| Formula | Symmetry | System | Theory | Remark | Result |
|---|---|---|---|---|---|
| hexagonal Ta₃PbS₆ | P6₃/mcm, No. 193 | - | SOGGA | - | density of states within about 0.4 eV of the Fermi level 0.307 states/eV per atom |
| monoclinic CoCu₃Sn₆(001) slab | P2₁/c, No. 14 | 9.1 Å film | DFT-HSE06 | doubtful: it includes the strain energy of another functional's geometry | surface energy 0.77 J/m² |